[DFT (r2SCAN)] melt-quenched amorphous Co51Cr16Al8B25 (remark: a learned potential made the glass): density = 7.197 g/cm³, mean coordination = 12.015, mean bond length = 2.420 Å, formation energy = -0.005 eV/atom
[r2SCAN with HSE06's shift] glassy (In2O3)0.575(ZnO)0.425 (remark: a learned potential made the glass): refractive index at 633 nm = 2.158